Computed values

α-gallium nitride, defect pair of gallium-site boron and gallium-site indium, charge +1, spin 1/2, about C1 symmetry, nucleus: Ga with 4 N at 1.91 to 1.93 Å, 1.93 Å from the atom with the most spin / r2SCAN on HSE06 geometries (remark: the isotropic part lacks core polarization; in a test radical the isotropic part was over 25% off the all-electron value) / gallium-69 contact hyperfine constant: -99.5 MHz / ⁶⁹Ga anisotropic hyperfine parameter b (A∥ = a + 2b): -0.56 MHz